Computed values

When interstitial H at the metastable form of the coincidence interface of IrAl(110) with O-terminated α-quartz SiO2(0001) (solute coverage 1 atom per 1.27 nm², 10:6 coincidence cell, 0° rotation, SiO2 strained 1.4% and -0.6%) is calculated with r2SCAN meta-GGA (remark: this method missed its lab check; an idealized interface, with no sites tried inside the SiO2; the partner has distorted; the clean interface may be only metastable; the host has moments that may be an artifact; the conductor would break within itself first; the fracture surfaces are metastable; the bare oxygen-rich face may have a lower form), the ΔW_sep per solute atom (Rice-Wang), solute on the IrAl fracture surface, negative for embrittlement is 0.25 eV and the segregation-induced change in W_sep per unit area (solute staying on the IrAl fracture surface) is 0.03 J m⁻².